| Compound | Space group | System | Functional | Remark | Result |
|---|---|---|---|---|---|
| CuSrGe | P6$_3$/mmc | (10$\bar{1}$2) face | PET-MAD, on structures that it relaxed and DFT didn't | on (10−12), nearest to Ge and Sr | dissociative adsorption barrier of gas-phase NH$_3$ (MLIP, on MLIP-relaxed structures) 0.37 eV; dissociation barrier of adsorbed NH$_3$ (MLIP, on MLIP-relaxed structures) 1.04 eV; E$_{TS}$ for NH$_3$ dissociation (relaxed and evaluated with an ML potential) 0.37 eV |
| Sr4ON | P2/m | (111) surface | PET-MAD, on structures that it relaxed and DFT didn't | on (111), with the saddle 0.31 eV below the gas | dissociative adsorption barrier of gas-phase NH$_3$ (MLIP, on MLIP-relaxed structures) 0.00 eV |
| LaCuGeO | P4/nmm | (102) surface | PET-MAD, on structures that it relaxed and DFT didn't | on (102), nearest to O | dissociative adsorption barrier of gas-phase NH$_3$ (MLIP, on MLIP-relaxed structures) 0.16 eV; dissociation barrier of adsorbed NH$_3$ (MLIP, on MLIP-relaxed structures) 0.93 eV; E$_{TS}$ for NH$_3$ dissociation (relaxed and evaluated with an ML potential) 0.16 eV |
| La$_4$ON | P4/nmm | (001) face | PET-MAD, on structures that it relaxed and DFT didn't | on the LaO side of (001), N next to La, H to La and O | dissociative adsorption barrier of gas-phase NH$_3$ (MLIP, on MLIP-relaxed structures) 0.29 eV; dissociation barrier of adsorbed NH$_3$ (MLIP, on MLIP-relaxed structures) 0.84 eV; E$_{TS}$ for NH$_3$ dissociation (relaxed and evaluated with an ML potential) 0.29 eV |